At the DFT (r2SCAN) level, EuRhAl4Si2 (P4/mmm) shows a small-sphere absorption in water over the 400–700 nm range of 13 μm²/μm³ and a small-sphere absorption in water over the 700–1350 nm range of 5.1 μm²/μm³.